Calculated properties

| crystal | symmetry | case | functional | Al-As bond length (most elongated bond of this type) under a shear strain of 38.5% [angstrom] | Al-As bond length (most elongated bond of this type) under a shear strain of 42% [angstrom] | Al-As bond length (most elongated bond of this type) under a shear strain of 45.5% [angstrom] | Al-As bond length (most elongated bond of this type) under a shear strain of 49% [angstrom] | Al-As bond length (most elongated bond of this type) under a shear strain of 52.5% [angstrom] |
|---|---|---|---|---|---|---|---|---|
| AlAs | F-43m | (111)[11-2] shear superimposed on a constant hydrostatic tensile stress of 2 GPa, other stress components relaxed, stress and strain relative to the hydrostatic state | r2SCAN | 2.563 | 2.575 | 2.584 | 2.594 | 2.604 |